First-principles data

Formula  Symmetry  System  Theory  Remark  Result
Yb5Ag3  Fmmm  Hf substituting for Yb (9-fold site), 1 in 20  SOGGA11  doubtful: it includes the strain energy of another functional's geometry  substitution energy 1.6 eV
tungsten trioxide  P2_12_12_1, #19  Ta-on-W substitution (Ta_{W}), on 1 of 8 sublattice sites  PET-OMAD-S (machine-learned potential)  -  substitution energy -1.0 eV
InAl2AsSb2  Imm2, #44  (010) surface plane, d_slab = 19.4 Å  DFT-HSE06  -  surface energy 0.6 J/m^2
La4AlGa3O12  P-1  -  DFT-r2SCAN  -  formation energy from the elements -3.1 eV/atom
Cd2Zn2S3Te  R3m  (11-20) surface, 8.1 Å film  DFT-PBEsol  -  CBM depth below vacuum 4.0 eV
Zr2InN MAX phase  -  P-on-N substitution (P_{N}), on 1 of 8 sublattice sites  DFT-r2SCAN  -  density of states within about 0.4 eV of the Fermi energy 0.398 states/eV per atom
Li6PO5Br  F-43m  neutral Br vacancy, 52-atom cell, from the pure elements  DFT-r2SCAN  -  formation energy E_f 4.7 eV
Mo5B2P  Fmmm, #69  C-on-B substitution (C_{B}), on 1 of 8 sublattice sites  rev-vdW-DF2  -  density of states within about 0.4 eV of the Fermi energy 0.648 states/eV per atom